Computed values

amorphous In-Ga-O with In:Ga = 2:1, O atom (of a hydroxyl; neighbours In at 2.17 Å (which has 6 O), In at 2.19 Å (6 O), In at 2.24 Å (6 O); H at 1.013 Å; 1.01 Å from the defect) at interstitial H (charge +1; as a hydroxyl; nearest metals In at 2.4 Å, In at 2.6 Å, In at 2.7 Å, In at 2.7 Å and Ga at 2.9 Å) by r2SCAN (remark: such values missed their lab check; a learned potential made the glass; the sign means little, as η is near 1) → ¹⁷O NMR quadrupolar coupling parameter C_Q -3.44 MHz, EFG asymmetry parameter η 0.83
Ta impurity replacing Hf at the 180° DW on (010) in the polar o-phase (Pca2_1) of HfO₂, unflipped tetragonal distortion, zero polar-layer shift across the wall, q = +1, defect at x = 0, y = 0, z = 0 of the nonpolar parent cell, areal density 1/(53 Å²) on the wall by PBEsol on r²SCAN+rVV10 geometries (remark: not checked against measurements; uncorrected for its images' field, which can attract the wall) → E_b to the domain wall (positive if attractive) 0.190 eV, absolute difference in defect energy between the two domains 0.001 eV
monoclinic (P21/c) HfO2 with Sn on 6.25% of the cation sites, clamped to the polar phase's (001) plane at +2% biaxial strain, in its own lowest orientation, one quasi-random Hf30Sn2O64 cell by PBEsol (remark: not checked against measurements) → smallest of the three pseudocubic lattice parameters 5.114 Å, b_pc (a_pc ≤ b_pc ≤ c_pc) 5.117 Å, longest cell edge in the pseudocubic setting 5.339 Å
gas-phase EI fragmentation pathway Ni(CO)₂(PH₃) + e⁻ → [Ni(CO)₂]⁺ + PH₃ + 2e⁻ by CCSD(T)//ωB97X-D3(BJ) (remark: not checked against measurements; a large triples correction) → thermodynamic threshold (T = 0 K) 9.08 eV